Simulation summary

1. tungsten (space group Im-3m), Bi_W at the 1/2⟨111⟩ edge dislocation, dislocation with b = 1/2⟨111⟩ lying along ⟨112⟩ in the (110) slip plane, defect–image distance 7.7 Å along the line: r2SCAN on PBEsol geometries (remark: this method missed its lab check) segregation energy to the dislocation, sign chosen so that positive means attraction 2.65 eV
2. CH3CH2CH2(ads) → CH3CHCH2(ads) + H(ads) on the Co(0001) surface: optB88-vdW//rev-vdW-DF2 (remark: not checked against measurements) reaction energy for separately adsorbed reactants and products -0.33 eV
3. gas-phase dissociative ionization e⁻ + SeHMe → SeMe⁺ + H + 2 e⁻: PBE0-D3(BJ)//ωB97X-D3(BJ) (remark: not checked against measurements) thermodynamic threshold (T = 0 K) 11.89 eV
4. asymmetric 27.8° grain boundary (2 -8 7)/(-10 4 1) (Σ13) in L12 Ni3Si: PBEsol (remark: not checked against measurements; may depend on the cell's size) grain-boundary energy γGB 1.4 J/m²